{"compound": "copper aluminate spinel", "system": "-0.5% uniaxial deformation along [111]", "method": "MACE-MPA-0 (machine-learned potential)", "energy relative to the unstrained cell [meV/atom]": 0.184, "uniaxial stress, positive in tension [GPa]": -1.204}
{"compound": "YAgAl intermetallic", "space_group": "#189", "method": "GGA-PBEsol", "lowest optical phonon at the zone centre (negative if imaginary) [cm⁻¹]": 93.10}